Task: estimate the r²SCAN result for Na2Tl3MnS4 (space group P1).
Answer: largest local moment 3.89 μ_B, magnetization 0.00 T and energy of the lowest non-ferromagnetic order relative to the ferromagnetic state -13 meV per magnetic atom